{"compound": "W3MoTe8", "space_group": "#6", "system": "substitutional iodine on the tellurium site (site 8 of 8), 1 out of 16", "method": "LDA", "DOS within ~0.4 eV of EF [states/eV per atom]": 0.313}
{"compound": "TiTa3NbC5", "space_group": "R3m", "method": "PW91", "DOS within ~0.4 eV of EF [states/eV per atom]": 0.310}
{"compound": "Hf2S2SeTe", "space_group": "#156", "system": "neutral lithium in an interstitial position, 24-site supercell", "method": "optB86b-vdW", "DOS within ~0.4 eV of EF [states/eV per atom]": 0.297}
{"compound": "Hf4C2N", "space_group": "F222", "method": "PBE", "DOS within ~0.4 eV of EF [states/eV per atom]": 0.396, "mixing enthalpy with respect to I4/mmm Hf4N3 and I4/mmm Hf4C3 [meV/atom]": -25.07}
{"compound": "CaGaN", "space_group": "P4/nmm", "system": "Zn substituting for Ga, 25% Zn", "method": "PBE", "DOS within ~0.4 eV of EF [states/eV per atom]": 0.165}
{"compound": "tetragonal WSi2", "space_group": "I4/mmm", "system": "Nb substituting for W, under -0.5% of biaxial strain in the (001) plane, 1 in 9", "method": "PBEsol", "DOS within ~0.4 eV of EF [states/eV per atom]": 0.173}
{"compound": "perovskite-type ScRh3B", "system": "substitutional carbon on the boron site, x_C = 12.5%", "method": "r2SCAN", "DOS within ~0.4 eV of EF [states/eV per atom]": 0.484}
{"compound": "Sn2Cd2SSe3", "space_group": "#6", "system": "substitutional gallium on the cadmium site (next to 6 Se), x_Ga = 25%", "method": "LDA+SOC", "DOS within ~0.4 eV of EF [states/eV per atom]": 0.198}
{"compound": "Cd3S2Se", "space_group": "#164", "system": "substitutional arsenic on the sulfur site, 1 out of 8", "method": "LDA", "remark": "doubtful: the average over energy may be far from the value at the Fermi level itself, and can even change the other way", "DOS within ~0.4 eV of EF [states/eV per atom]": 0.297}
{"compound": "WReO6", "space_group": "#225", "method": "PBE", "remark": "doubtful", "DOS within ~0.4 eV of EF [states/eV per atom]": 0.149}
{"compound": "Pt2Ge", "space_group": "#157", "system": "neutral vacant platinum site (10-fold site), 27-site supercell", "method": "PBEsol", "DOS within ~0.4 eV of EF [states/eV per atom]": 0.246}
{"compound": "In2NAs", "space_group": "#156", "method": "PBE", "DOS within ~0.4 eV of EF [states/eV per atom]": 0.189}